inverse Heusler Fe2CoAl, (110) surface plane, 8.0 Å slab by HSE06 -> density of states within about 0.2 eV of the Fermi level 0.227 states/eV per atom, spin polarisation near the Fermi level 22.08 %, largest spin moment on one atom 3.125 μB
Ba2Au6AgZn (space group C2/m), (010) surface, 6.9 Å film by HSE12s (remark: doubtful) -> density of states within about 0.2 eV of the Fermi level 0.274 states/eV per atom
CoNi4 intermetallic (space group I4/m), (110) surface plane, 3.9 Å slab by r2SCAN+rVV10 -> density of states within about 0.2 eV of the Fermi level 0.835 states/eV per atom, spin polarisation near the Fermi level -72.74 %, largest spin moment on one atom 2.088 μB
Ru2Ir2CuAl3 (space group R-3m) by PBEsol -> density of states within about 0.2 eV of the Fermi level 0.675 states/eV per atom
Np2Pd2In intermetallic (space group P4/mbm), (100) surface plane, 3.8 Å slab by HSE06 (remark: not the ground state; doubtful) -> density of states within about 0.2 eV of the Fermi level 0.478 states/eV per atom
TaCo3 intermetallic (space group I4/mmm), (100) surface plane, 3.6 Å slab by HSE06 -> density of states within about 0.2 eV of the Fermi level 0.233 states/eV per atom, spin polarisation near the Fermi level 35.75 %, largest spin moment on one atom 1.946 μB
hafnium rhodium arsenide (HfRhAs) (space group P-62m) by r2SCAN -> density of states within about 0.2 eV of the Fermi level 0.363 states/eV per atom
SrRh2 intermetallic (space group P6_3/mmc), (10-10) surface plane, 9.3 Å slab by r2SCAN+SOC -> density of states within about 0.2 eV of the Fermi level 1.014 states/eV per atom
mercury antimonide (HgSb2) (space group I4_1/amd), (110) surface plane, 10.3 Å slab by r2SCAN (remark: doubtful) -> density of states within about 0.2 eV of the Fermi level 0.374 states/eV per atom
Ca4Ag2Ga intermetallic (space group R-3m) by HSE06 -> density of states within about 0.2 eV of the Fermi level 0.465 states/eV per atom
Pd8SbTe2, slab model of the (100) surface, slab thickness of about 7 Å, surface indexed in the ordered cell by WC -> density of states within about 0.2 eV of the Fermi level 0.397 states/eV per atom
barium palladium germanide (BaPd2Ge) (space group P6_3/mmc), (11-20) surface plane, 4.4 Å slab by r2SCAN (remark: doubtful) -> density of states within about 0.2 eV of the Fermi level 0.263 states/eV per atom
Y2Ni3 intermetallic (space group Cmce), (110) surface plane, 6.6 Å slab by LDA -> density of states within about 0.2 eV of the Fermi level 0.771 states/eV per atom
Ba8Mg intermetallic (space group I4/mmm), (110) surface plane, 10.1 Å slab by BEEF-vdW -> density of states within about 0.2 eV of the Fermi level 1.939 states/eV per atom
MgNb2Ir2 (space group P4/mbm) by r2SCAN+SOC -> density of states within about 0.2 eV of the Fermi level 0.608 states/eV per atom
zirconium niobium antimonide (ZrNbSb) (space group Pnma), (100) surface plane, 14.7 Å slab by mBEEF -> density of states within about 0.2 eV of the Fermi level 0.650 states/eV per atom
TaCoAl2 intermetallic (space group P4/mmm) by HSE06 -> density of states within about 0.2 eV of the Fermi level 0.251 states/eV per atom, mean Fermi velocity 5.318 10⁵ m/s
MnSeF (space group P3m1), sheet, 3 layers by r2SCAN -> density of states within about 0.2 eV of the Fermi level 0.317 states/eV per atom, spin polarisation near the Fermi level 99.99 %, largest spin moment on one atom 4.010 μB
yttrium zirconium nitride (YZrN2) (space group P4/mmm), (110) surface plane, 7.0 Å slab by r2SCAN -> density of states within about 0.2 eV of the Fermi level 0.174 states/eV per atom
silver oxide (Ag3O4), slab model of the (010) surface, ~9 Å thick, outermost O replaced by S by r2SCAN -> density of states within about 0.2 eV of the Fermi level 0.342 states/eV per atom
hafnium titanium carbide (Hf2TiC2) (space group C2/m), (001) surface plane, 11.7 Å slab by r2SCAN -> density of states within about 0.2 eV of the Fermi level 0.422 states/eV per atom
RbO2, (100) film, about 10 Å thick, with Cs for the outermost Rb by r2SCAN -> density of states within about 0.2 eV of the Fermi level 1.948 states/eV per atom
PtPd6Ag2 intermetallic (space group C2/m) by PBEsol -> density of states within about 0.2 eV of the Fermi level 1.451 states/eV per atom, shear modulus (Hill average) 57.04 GPa, Young's modulus (Hill average) 155.5 GPa, Poisson's ratio (Hill average) 0.363, longitudinal speed of sound in a polycrystal 4.531 km/s, transverse speed of sound in a polycrystal 2.102 km/s
niobium tungsten molybdenum carbide (NbWMo2C2) (space group P2_1), (001) surface plane, 18.2 Å slab by SOGGA -> density of states within about 0.2 eV of the Fermi level 0.613 states/eV per atom
lead cadmium tin telluride (PbCdSnTe3) (space group Imm2), (100) surface plane, 6.6 Å slab by vdW-DF2 (remark: doubtful) -> density of states within about 0.2 eV of the Fermi level 0.416 states/eV per atom
MgHfNiCu intermetallic (space group F-43m), (110) surface plane, 6.6 Å slab by PBEsol -> density of states within about 0.2 eV of the Fermi level 0.608 states/eV per atom
Zr4CN3 (space group P4/mmm), (110) surface plane, 6.9 Å slab by r2SCAN+D3(BJ) (remark: doubtful) -> density of states within about 0.2 eV of the Fermi level 0.218 states/eV per atom
VAu3 intermetallic (space group P6_3/mmc), (0001) surface plane, 9.2 Å slab by MS1 (remark: not the ground state) -> density of states within about 0.2 eV of the Fermi level 0.757 states/eV per atom, spin polarisation near the Fermi level 49.60 %, largest spin moment on one atom 2.476 μB
MnFeGa intermetallic (space group I4mm), (110) surface plane, 7.3 Å slab by HSE06 -> density of states within about 0.2 eV of the Fermi level 0.269 states/eV per atom, spin polarisation near the Fermi level 11.99 %, largest spin moment on one atom 3.896 μB
TiMo3 (space group P21/m), (010) surface, 6.6 Å film by LDA -> density of states within about 0.2 eV of the Fermi level 1.085 states/eV per atom
Ir4Pt5 intermetallic (space group I4/mmm), (100) surface plane, 4.1 Å slab by r2SCAN -> density of states within about 0.2 eV of the Fermi level 1.602 states/eV per atom
scandium zinc nitride (Sc3ZnN) (space group Cmcm) by PBEsol -> density of states within about 0.2 eV of the Fermi level 0.961 states/eV per atom, shear modulus (Hill average) 54.59 GPa, Young's modulus (Hill average) 137.9 GPa, Poisson's ratio (Hill average) 0.263, longitudinal speed of sound in a polycrystal 6.277 km/s, transverse speed of sound in a polycrystal 3.560 km/s